An O atom (bonded to 1 In and 3 Zn at 1.97 to 2.17 Å) in a-InGaZnO4 obtained at a quenching rate of 3 K ps⁻¹ (defect-free, quenched sample 7) was studied in HSE06 on r²SCAN geometries (remark: such values missed their lab check; a learned potential made the glass), where its ¹⁷O NMR quadrupolar coupling parameter C_Q equals -2.65 MHz.